Computed values

* Li2Y2Co15 [C2/m]: r²SCAN theoretical VBM–CBM gap 0.00 eV
* Zr5CuP3 [P63/mcm]: r²SCAN theoretical VBM–CBM gap 0.00 eV
* MgH(BH4) [I-4]: DD-RSH-CAM theoretical VBM–CBM gap 9.10 eV
* Pd6As2Se11 [P1]: r²SCAN theoretical VBM–CBM gap 1.07 eV
* BaAg2SnS4 [I-42m]: HSE theoretical VBM–CBM gap 1.30 eV [experiment: BaAg2SnS4 (orthorhombic, I222): band gap 1.88 eV (single crystal)]
* Rb2Pt3Se4 [P6/mmm]: HSEsol theoretical VBM–CBM gap 2.40 eV
* corderoite (Hg3S2Cl2): DD-r2SCANH with spin-orbit coupling theoretical VBM–CBM gap 3.74 eV [experiment: band gap 2.56 eV (indirect)]
* NiMnAc2O6 [R-3]: r2SCAN+U theoretical VBM–CBM gap 1.54 eV
* Li2Al2SeSCl4 [P2/c]: HSE theoretical VBM–CBM gap 5.37 eV
* Li2SrSnSe4 [I-42m]: an optimally tuned hybrid with spin-orbit coupling theoretical VBM–CBM gap 3.30 eV
* HfTi2N3Cl3 [P2/c]: HSE theoretical VBM–CBM gap 2.00 eV
* Sc3Co4Si4 [Immm], treated as non-magnetic: r²SCAN theoretical VBM–CBM gap 0.00 eV
* KAgC2O5 [P1]: r2SCANh theoretical VBM–CBM gap 4.18 eV
* Pb2Th5O12 [C2/m]: GGA-PBEsol theoretical VBM–CBM gap 2.34 eV
* RbZnScF6 [P4/nmm]: r²SCAN theoretical VBM–CBM gap 6.93 eV
* R-niobia: HSE theoretical VBM–CBM gap 3.86 eV [experiment: Nb2O5 (phase not stated): band gap 3.4 eV (n-type)]